Computed values

formula & symmetry & case & method & lattice constant a [Å] & lattice constant c [Å] & mean distance from the doped site to its 6 nearest neighbours [Å] & change in volume per atom [%] \\
\hline
hexagonal ZrP & P63/mmc & B substituting for P (site 1 of 2), 1 in 16 & DFT (r2SCAN) & 3.691 & 12.54 & 2.466 & -1.124 \\